Task: estimate the VASP (PBE) result for As/H/Sb-terminated Si(111) surface (1/3 coverage each) at a strain of +0.5% (remark: counted from the hydrogen-terminated face).
Answer: change in surface stress 0.251 N/m